DFT results

Formula  Symmetry  Method  E_form [eV/atom]
Cu1 Ge2 La2  C2/m  r2SCAN  -0.78